Computed values

In2Se2BrI (space group Cm, No. 8) was studied in SCAN+rVV10, where its reciprocal of the direction-averaged inverse hole effective mass equals 0.557 m_e.
Within TASK, Cs2TaSBr5 (space group I4mm, No. 107) (remark: doubtful) is found to have a reciprocal of the direction-averaged inverse hole effective mass of 1.785 m_e.
AlGa3O4F4 (space group P3m1) was studied in r2SCAN+D3(BJ), where its reciprocal of the direction-averaged inverse hole effective mass equals 2.367 m_e, its arithmetic mean of the Voigt and Reuss shear moduli equals 70.42 GPa, its Hill-averaged Young's modulus equals 186.2 GPa, its elastic tensor component C11 equals 284.9 GPa and its elastic tensor component C12 equals 188.6 GPa.
Cd5HgZn2Te8 (space group P3m1, No. 156) was studied in AM05, where its reciprocal of the direction-averaged inverse hole effective mass equals 0.126 m_e.
Rb2Pt3Se4 (space group Fmmm, No. 69) was studied in PBEsol, where its reciprocal of the direction-averaged inverse hole effective mass equals 0.645 m_e, its arithmetic mean of the Voigt and Reuss shear moduli equals 7.97 GPa, its Hill-averaged Young's modulus equals 21.36 GPa, its Voigt-Reuss-Hill Poisson ratio ν_VRH equals 0.340 and its polycrystalline longitudinal sound velocity equals 2.118 km/s.
MgZrIrAl (space group F-43m, No. 216) was studied in PBEsol, where its reciprocal of the direction-averaged inverse hole effective mass equals 0.620 m_e, its arithmetic mean of the Voigt and Reuss shear moduli equals 64.48 GPa, its Hill-averaged Young's modulus equals 169.2 GPa, its elastic tensor component C11 equals 193.2 GPa and its elastic tensor component C12 equals 128.3 GPa.
Within r²SCAN, MgCd4Se5 (space group I-4) is found to have a reciprocal of the direction-averaged inverse hole effective mass of 0.315 m_e.
BiSbNb2O8 (space group Cm, No. 8) was studied in LDA (remark: doubtful), where its reciprocal of the direction-averaged inverse hole effective mass equals 2.159 m_e.
Cd3HgS3Te (space group Pc, No. 7) was studied in HISS, where its reciprocal of the direction-averaged inverse hole effective mass equals 0.394 m_e and its energy relative to the composition-weighted average of Hg4S3Te and Cd4S3Te in their Pmn21 forms equals 0.646 meV atom⁻¹.
Mg2HgZnSe4 (space group Pmm2, No. 25) was studied in LDA (remark: doubtful), where its reciprocal of the direction-averaged inverse hole effective mass equals 0.300 m_e.
Within optPBE-vdW, KHSe (space group R3m, No. 160) is found to have a reciprocal of the direction-averaged inverse hole effective mass of 0.866 m_e, an arithmetic mean of the Voigt and Reuss shear moduli of 5.90 GPa, a Hill-averaged Young's modulus of 15.51 GPa, an elastic tensor component C11 of 24.56 GPa and an elastic tensor component C12 of 12.73 GPa.
Within HLE17, K5H4F (space group Immm) is found to have a reciprocal of the direction-averaged inverse hole effective mass of 2.749 m_e.